Computed values

Calculations on SrAgAuGe in #25 with r2SCAN meta-GGA yield a crystallographic density Dx of 8.34 g cm⁻³, an energy relative to competing phases of 13 meV per atom, a cohesive energy of 3.54 eV per atom and a DOS(EF) of 0.36 per eV per atom.